1. InGaZnO₄ with an amorphous structure, O atom (bonded to 1 In, 1 Ga and 2 Zn; 2.97 Å from the defect) at an O vacancy (charge 0; the missing O was bonded to 3 In and 1 Zn; nearest metals Zn at 1.6 Å, In at 2.0 Å, In at 2.3 Å, In at 2.5 Å and Zn at 3.0 Å): HSE06 on r2SCAN geometries (remark: such values missed their lab check; a learned potential made the glass) C_Q (e²qQ/h) of ¹⁷O 4.12 MHz